Compound, Case, Theory, Remark, Axial hyperfine parameter b of ⁹¹Zr (defined by A∥ = a + 2b) [MHz]
m-zirconia, "pair made of N substituting for O and Y substituting for Zr, charge -1, spin 1/2, on the O site with 4 Zr at a mean 2.21 Å, about C1 symmetry, nucleus: Zr with 6 O at 2.07 to 2.25 Å and 1 N at 2.25 Å, 2.25 Å from the atom with the most spin", PBEsol on HSE06 geometries, this charge is never the stable one; the isotropic part lacks core polarization, 0.58